| Compound | Symmetry | System | Theory | Remark | Result | experimental value |
|---|---|---|---|---|---|---|
| Pt2SiAs | P21/m, monoclinic | - | r²SCAN | - | Pt d-band centre (occupied states only) -4.32 eV | - |
| Mn2GeSe5 | P3m1 | - | r²SCAN+rVV10 | the magnetic order is undecided | total magnetic moment per atom 0.79 Bohr magnetons per atom | - |
| RbRuO2 | Cmcm, orthorhombic | - | HSE06 | - | theoretical band-gap energy 2.90 eV | - |
| CrNb15O13 | P4/mmm, tetragonal | double counting: following, bands: r2scan, kelvin: 600 | r²SCAN+DMFT at 600 K | - | magnetic-ion contribution to the states at the poorer edge of the DMFT gap (0 if there is no gap or a wide band sets it) 0.00 % | - |
| TiNiGe | P3m1 | (01-13) surface, no spin | r²SCAN | - | specific surface energy 2.22 J/m2 | - |
| TiMo2Mn2Ru4Zn2Sb | I4/mmm, tetragonal | - | r²SCAN | - | cell volume per atom 14.4 Å³/atom | - |
| CuSc2O4 | P21/c | - | r²SCAN | - | energy relative to the most stable decomposition products 89 meV atom⁻¹; crystal binding energy relative to isolated atoms 6.22 eV atom⁻¹ | - |
| RaSiF6 | F-43m, cubic | - | r²SCAN | - | D_calc 4.48 g cm⁻³; energy relative to the most stable decomposition products 47 meV atom⁻¹; crystal binding energy relative to isolated atoms 5.20 eV atom⁻¹ | - |
| Hf2TiN4 | P63/mmc, hexagonal | - | r²SCAN | - | D_calc 9.24 g cm⁻³; crystal binding energy relative to isolated atoms 7.01 eV atom⁻¹ | - |
| MgInSiN3 | C2221, orthorhombic | - | r²SCAN | - | D_calc 4.80 g cm⁻³; energy relative to the most stable decomposition products 98 meV atom⁻¹; crystal binding energy relative to isolated atoms 4.70 eV atom⁻¹ | - |
| MgScNb3VN6 | P6322, hexagonal | - | GGA-PBEsol | - | shear modulus 191 GPa; Young's modulus of elasticity 466 GPa | - |
| CuWO3 | P4mm, tetragonal | - | r²SCAN | - | cell volume per atom 13.6 Å³/atom | - |
| AuGaSiO5 | Pmma, orthorhombic | - | r²SCAN | - | theoretical minimum direct band gap 2.53 eV | - |
| Be2SiON2 | I-4m2, tetragonal | - | AFQMC on cohesion (with the RPA's size correction) | - | AFQMC atomization energy per atom 5.95 eV atom⁻¹; correlation fraction of the cohesive energy (E_coh^corr/E_coh) 30 % | - |
| CuSiF6 (cupric hexafluorosilicate) | P-1, triclinic | - | r²SCAN+U | the magnetic order is undecided | total magnetic moment per atom 0.12 Bohr magnetons per atom | - |
| wurtzite lithium fluoride | - | - | r²SCAN | - | total magnetic moment per atom 0.00 Bohr magnetons per atom | - |
| MgCoTe3 | R-3, rhombohedral | - | r²SCAN+rVV10 | - | formation enthalpy -0.32 eV atom⁻¹ | - |
| La2Ti2O7 (lanthanum dititanate) | Cmc21, orthorhombic | - | r²SCAN | - | bulk modulus B 141 GPa | - |
| epsilon-iron monosilicide | P213, cubic | - | r²SCAN | - | D_calc 6.35 g cm⁻³; energy relative to the most stable decomposition products -18 meV atom⁻¹; crystal binding energy relative to isolated atoms 4.94 eV atom⁻¹; electronic DOS g(EF) 0.33 per eV per atom | density = 6.1 g/cm³ |
| Ta7C | C2/m, monoclinic | - | r²SCAN | - | D_calc 16.07 g cm⁻³; energy relative to the most stable decomposition products 46 meV atom⁻¹; crystal binding energy relative to isolated atoms 8.13 eV atom⁻¹ | - |
| Mg3Fe2PdO4(BO3)2 | Pbam, orthorhombic | - | r²SCAN+U | - | cell volume per atom 9.8 Å³/atom | - |
| Mg2MnSnO6 | C2/m, monoclinic | - | r²SCAN+U+rVV10 | - | largest site-resolved magnetic moment 2.63 μB; saturation magnetization 0.00 T; energy of the lowest non-ferromagnetic order relative to the ferromagnetic state -2 meV per magnetic atom | - |
| ScMg2Si2 | Pmc21 | - | r²SCAN | - | total magnetic moment per atom 0.00 Bohr magnetons per atom | - |
| LiHoCdP2 | Pnma, orthorhombic | - | r²SCAN | - | D_calc 5.65 g cm⁻³; energy relative to the most stable decomposition products 158 meV atom⁻¹ | - |